First-principles data

With HSE, we obtain for the C–N complex (C_B–N_B) in h-boron nitride (P63/mmc, No. 194) (at the measured lattice, charge 0, spin 1/2, about C1 symmetry, nucleus: B with 3 N at 1.43 to 1.44 Å, 2.42 Å from the atom with the most spin, the lower in isotropic coupling's size of 2 such) a quadrupole coupling eQVzz/h of ¹¹B of 3.61 MHz, a field-gradient asymmetry η of 0.06, a net spin on the atom (in its Voronoi cell) of 0.013 electrons, a net s spin on the atom (in its PAW sphere) of 0.003 electrons and a net p spin on the atom (in its PAW sphere) of 0.008 electrons.